Computed values

Calculations on interstitial boron at the coincidence interface joining Si-terminated CoSi2(111) and Ta-terminated WC-type TaN(0001) (energetically preferred site, 0.86 nm² of interface per solute atom, 7:12 surface cells matched at 10.9°, mismatch strain of -2.2% and -2.2% taken up by TaN) with DFT-r2SCAN (remark: an idealized interface, with no sites tried inside the TaN) yield a distance between the boron solute and its closest cobalt neighbor of 2.05 angstrom, a distance between the boron solute and its closest silicon neighbor of 2.10 angstrom, a distance between the boron solute and its closest tantalum neighbor of 2.35 angstrom, a Bader partial charge of the B impurity atom of -1.06 e and a boron solute atomic volume from Voronoi analysis of 9.7 Å^3. Calculations on B substituting for Si at the coincidence interface of B20 CoSi(001) with Ta-terminated WC-type TaN(0001) (energetically preferred site, 1.54 nm² of interface per solute atom, 8:21 surface cells matched at 0°, mismatch strain of -0.5% and -1.5% taken up by TaN) with DFT-r2SCAN (remark: an idealized interface, with no sites tried inside the TaN; the host has moments that may be an artifact; the interface was relaxed in a higher electronic state) yield a distance between the boron solute and its closest cobalt neighbor of 1.97 angstrom, a distance between the boron solute and its closest silicon neighbor of 2.32 angstrom, a distance between the boron solute and its closest tantalum neighbor of 2.46 angstrom, a Bader partial charge of the B impurity atom of -0.39 e, a m_Hirshfeld of the B solute of 0.00 μ_B and a boron solute atomic volume from Voronoi analysis of 9.3 Å^3.